Computed values

Calculations on YP (100) on top of CaS (100) with r2SCAN+rVV10 with HSE06 band edges (remark: this method failed a lab check: a barrier's change between two metals on one substrate) yield an electron barrier of 1.34 eV and a hole barrier of 2.06 eV.
Calculations on Pnma GeSe(100) on I222 Ag2BaSnSe4(001) with r2SCAN+rVV10 with HSE06 band edges yield a valence offset (film less substrate) of -0.248 eV and a conduction offset (film less substrate) of 0.211 eV.
With r2SCAN+rVV10, we obtain for R-3m PtCoO2(0001) on Cmcm Fe3Al2Si4(010), fit 3 a work of separation of 5.93 J/m², a shortest distance across of 2.28 Å and a contact potential of 0.345 eV.
Calculations on Hf₅Si₃ (101̄0) on top of ZnSnF₆ (011̄2) with r2SCAN+rVV10 with HSE06 band edges (remark: this method failed a lab check: a barrier's change between two metals on one substrate) yield an electron barrier of 0.721 eV and a hole barrier of 5.60 eV.
Calculations on Fm-3m CaF2(110) on R-3 MgTiO3(01-12) with r2SCAN+rVV10 yield a work of separation of 1.02 J/m², a shortest distance across of 1.99 Å and an interface dipole of -1.11 eV.
Calculations on the 2D heterostructure WS₂/MoₓW₁₋ₓSe₂ (x = 0.75) with r2SCAN+rVV10 yield a binding energy of 17.6 meV/Å², a spacing of 3.51 Å and an interface dipole of 0.0105 eV.
With DFT-r2SCAN, we obtain for MgTa₄N₃ (P6₃/mmc, hexagonal) a net moment of 0.00 μB per atom.
Calculations on BeO (112̄0) on a MnF₂ (100) substrate with r2SCAN+rVV10 with HSE06 band edges yield a valence offset (film less substrate) of -1.35 eV and a conduction offset (film less substrate) of 3.42 eV.
Calculations on HfSiS (001) on top of CaWO₄ (101) with r2SCAN+rVV10 with HSE06 band edges (remark: this method failed a lab check: a barrier's change between two metals on one substrate) yield an electron barrier of 3.20 eV and a hole barrier of 2.38 eV.
With r2SCAN+rVV10 with HSE06 band edges, we obtain for a Cr (110) coating on spinel-type MgGa₂O₄ (001) an electron barrier of 1.14 eV.
With r2SCAN+rVV10, we obtain for Zr (0001)/AlSb (111)B, fit 2 (remark: this method failed a lab check: work of separation) a work of separation of 3.01 J/m².
Calculations on ordered NaMg₁.₂Zn₀.₈AlS₄ (Cm, monoclinic) with DFT-r2SCAN yield a volume of 20.0 Å³ per atom.